Simulation summary

- In3GaN3As (Amm2): PET-OMAD-S (machine-learned potential) lowest zone-center optical phonon frequency (negative if imaginary) 62.79 cm-1